Crystal & Symmetry & Case & Method & Remark & Computed VBM–CBM gap [eV] \\
\hline
PbSi4C5 & R3m & -3.6% biaxial strain in the (0001) plane & RPBE & doubtful: the gap is so narrow that the bands may be crossed or inverted & 0.03 \\